Calculated properties

- PbSi5 (space group C2/m), +2.4% biaxial strain in the (001) plane: r2SCAN meta-GGA (remark: without LO-TO splitting) highest phonon wavenumber at q = 0 (without LO–TO splitting) 486 cm-1
- orthorhombic Sn2GePb5 (space group Cmm2), +3% isotropic strain within the (001) plane: DFT (PBEsol) (remark: without LO-TO splitting) highest phonon wavenumber at q = 0 (without LO–TO splitting) 180 cm-1
- rhombohedral ZnIn2GeO6 (space group R-3): DFT (PBEsol) (remark: without LO-TO splitting) highest phonon wavenumber at q = 0 (without LO–TO splitting) 663 cm-1
- tetragonal Mg5CdZn4Sn2 (space group I4/mmm), +2.4% isotropic strain within the (001) plane: PET-OMat-S (machine-learned potential) (remark: without LO-TO splitting) highest phonon wavenumber at q = 0 (without LO–TO splitting) 218 cm-1
- rhombohedral La2Ge2Se (space group R-3m), constrained to the La2Ge2Te lattice: r2SCAN meta-GGA (remark: without LO-TO splitting) highest phonon wavenumber at q = 0 (without LO–TO splitting) 148 cm-1
- hexagonal Cu3C (space group P6322): HSE06 hybrid DFT (remark: without LO-TO splitting) highest phonon wavenumber at q = 0 (without LO–TO splitting) 663 cm-1
- orthorhombic Ca2MgAsSb (space group Cmc21), at 4 GPa: r2SCAN meta-GGA (remark: without LO-TO splitting) highest phonon wavenumber at q = 0 (without LO–TO splitting) 310 cm-1
- rhombohedral NbCo3Si4 (space group R3): GFN1-xTB (tight binding) (remark: without LO-TO splitting) highest phonon wavenumber at q = 0 (without LO–TO splitting) 425 cm-1
- Pb7HgTe8 (space group Pmmm): GFN1-xTB (tight binding) (remark: without LO-TO splitting) highest phonon wavenumber at q = 0 (without LO–TO splitting) 171 cm-1
- rhombohedral Be2Zn3SSe4 (space group R3m): DFT (PBEsol) (remark: without LO-TO splitting) highest phonon wavenumber at q = 0 (without LO–TO splitting) 546 cm-1
- tetragonal Mo8Pd (space group I4/mmm): EAM (force field) (remark: without LO-TO splitting) highest phonon wavenumber at q = 0 (without LO–TO splitting) 253 cm-1
- trigonal Lu2O2Te (space group P-3m1): PET-OMat-S (machine-learned potential) (remark: without LO-TO splitting) highest phonon wavenumber at q = 0 (without LO–TO splitting) 462 cm-1